Computed values

clean (111)A surface of InP with 2×2 reconstruction, reaction H2O(g) → OH* + H* (dissociative adsorption; OH goes to the In atom and H to the P atom) at two bonded surface atoms (bare In and bare P), in-plane supercell area 1.80 nm² by RPBE//r2SCAN+rVV10 (remark: r2SCAN+rVV10 missed its lab check on barriers) => activation energy from the adsorbed state 1.09 eV, ETS − E(separated reactants) 0.93 eV, activation energy for the back reaction 0.91 eV